Computed values

According to r²SCAN+rVV10, the band of the O-H stretch of OH bonded to Si (3 modes per cell) at the reacting site before the step O-H* + MoOCl4 → O-MoOCl3* + HCl on alpha-cristobalite SiO2 (101) surface carrying 4.9 × 10¹⁴ single silanols/cm² (slab model with a cell area of 1.6 nm²) (remark: not checked against measurements) has an absolute IR intensity A per cell (E-field perpendicular to the surface) of 11 km/mol. At the rev-vdW-DF2 level, the band of the bend of SiH bonded to three Si (2 modes per cell) at the reacting site after the step SiHCl3(g) → SiCl3* + H* (at the two atoms of one dimer (bare Si and bare Si)) on bare silicon (001) surface with a 2×1 reconstruction (slab model with a cell area of 2.4 nm²) (remark: not checked against measurements; the product may have lower forms) shows an absolute IR intensity A per cell (E-field perpendicular to the surface) of 2.5 km/mol.